When an interstitial rhodium atom in monoclinic hafnium oxide (overall spin moment 1 μB when the defect charge is 0, 0 μB when it is -1) is calculated with DD-r2SCAN (remark: one charge is never the lowest (negative U); a lower electronic state was found; such values missed their lab check), the lattice relaxation energy in charge state 0, starting from the relaxed structure of charge state -1 is 1.30 eV and the lattice relaxation energy in charge state -1, starting from the relaxed structure of charge state 0 is 1.97 eV.